C16H12F16I2N2 in P-1 | r2SCAN+rVV10 | average Bader volume of C 6.5 Å3 | average Bader volume of H 6.6 Å3 | average Bader volume of N 22.5 Å3 | average Bader volume of I 45.8 Å3 | average Bader volume of F 14.3 Å3
NiZrSi in Pnma | r²SCAN | average Bader volume of Zr 13.6 Å3 | average Bader volume of Ni 13.8 Å3 | average Bader volume of Si 17.1 Å3